First-principles data

Formula, Space group, Functional, Remark, Mean distance from the Sr site to its 3 nearest neighbours [Å]
Sr2CN2I2, C2/m, r2SCAN, -, 2.634
GaOPSr, P3m1, r2SCAN, doubtful: two programs disagree under PBEsol, 2.430